Simulation summary

orthorhombic Hf2NPd (#63) by LDA -> density of states within about 0.2 eV of the Fermi level 0.661 states/eV per atom
monoclinic Cu2F6Sr (#12) by PBEsol -> density of states within about 0.2 eV of the Fermi level 0.330 states/eV per atom